First-principles data

* body-centered cubic W: PBE bulk modulus 305 GPa; vs measured: bulk modulus 308 GPa (bcc)
* ZrCu in Pm-3m: LDA density of states within about 0.2 eV of the Fermi level 1.287 states/eV per atom, mean Fermi velocity 3.227 10⁵ m/s
* tetragonal Cr₂ZnO₄ in I4₁/amd, (001) biaxial strain, ε = +0.75%: LDA net moment 0.0 μB/atom
* rhombohedral Mo₃Nb in R-3m: r2SCAN density of states within about 0.2 eV of the Fermi level 0.465 states/eV per atom, mean Fermi velocity 7.666 10⁵ m/s
* trigonal Al₃ScB₂N₆ in P3m1: PBE mean electron mass 2.54 m_e
* rhombohedral TaHfC₂ in R-3m: optB88-vdW density of states within about 0.2 eV of the Fermi level 0.289 states/eV per atom, mean Fermi velocity 7.349 10⁵ m/s
* trigonal VHf₂CN₂ in P3m1: PET-OMAD-S (machine-learned potential) volume 11 Å³/atom
* Zr2NS in P4/mmm: MS2 volume 15 Å³/atom
* AlB2-type VB₂ in P6/mmm: r2SCAN+rVV10 density of states within about 0.2 eV of the Fermi level 0.378 states/eV per atom, mean Fermi velocity 5.096 10⁵ m/s, shear modulus (Hill average) 259.2 GPa, Young's modulus (Hill average) 603.7 GPa, elastic constant C11 727.1 GPa, elastic constant C12 123.2 GPa; vs measured: Young's modulus 510 GPa
* MnAu2 in I4/mmm, +3% biaxial strain in the (001) plane, other dimensions held: PBE net moment 1.4 μB/atom; vs measured: unstrained MnAu2 (I4/mmm): saturation moment per atom 1.16 μB (in a saturating field, field-induced ferromagnetic state, above 20 kOe)
* CuPt-ordered Ga₂AsSb in R3m: PBE lattice constant a 4.235 Å, lattice constant c 20.76 Å, density 5.191 g/cm³, mean distance to the nearest neighbour 2.543 Å
* NbS₂, atomically thin sheet, lattice fixed to that of MoS₂: PBE work function 5.4 eV
* WMoSTe3 in P3m1, +2.4% uniaxial strain along [1-100]: rVV10 lowest optical phonon at the zone centre (negative if imaginary) 22.65 cm⁻¹
* monoclinic Al₃Ga₃N₄P₂ in Cm, (001) biaxial strain, ε = -3.6%: PBEsol volume 13 Å³/atom
* tetragonal ZnPbTe₂ in P-4m2: PBEsol volume 36 Å³/atom
* trigonal PtSb₂ in P-3m1: LDA density of states within about 0.4 eV of the Fermi level 0.483 states/eV per atom
* hexagonal Pd₄GeSi in P-6: MACE-MPA-0 (machine-learned potential) energy of formation -0.6 eV/atom
* ZrTi3Si3Ge in Pm: PBEsol energy of formation -0.8 eV/atom
* beta-MoSi2 in P6222: WC bulk modulus 213 GPa; vs measured: MoSi2 (tetragonal, I4/mmm): bulk modulus 191.8 GPa (about 95% dense, 5.991 g/cc)
* orthorhombic Nb₂RbO₅ in Cmmm: WC (remark: doubtful: a missing or small moment may come from starting with too little spin, or none) calculated band gap 0.0 eV
* trigonal Ga₃NSb₂ in P3m1: LDA volume 22 Å³/atom
* monoclinic Al₂GaInS₆ in Cm: PBE (remark: doubtful: it includes the strain energy of another functional's geometry) energy of formation -0.8 eV/atom
* trigonal Ta₂Nb in P-3m1: revPBE lowest optical phonon at the zone centre (negative if imaginary) -39.17 cm⁻¹
* trigonal AlGaBAs₃ in P3m1, (0001) biaxial strain, ε = -0.8%: PBE (remark: without LO-TO splitting) top optical phonon 614 cm-1